CuAl2 (I4/mcm, no. 140), shear displacement of 1/2[1-11] across the (110) slip plane, d = 1.35 Å between the atomic planes on either side of the cut by PBEsol on r2SCAN geometries (remark: not checked against measurements) → unstable stacking fault energy (relaxed only along the normal) 1152 mJ/m²
HfZrO4 (Pc, no. 7), Ge_Hf, polar orthorhombic phase, Hf and Zr in alternate (001) planes, charge -1, spin 1/2, about C1 symmetry, nucleus: Zr with 7 O at 2.06 to 2.29 Å, 3.45 Å from the atom with the most spin by DD-PBE0 on HSE06 geometries (remark: this charge is never the stable one; the sign means little, as η is near 1) → quadrupole coupling eQVzz/h of ⁹¹Zr 18.3 MHz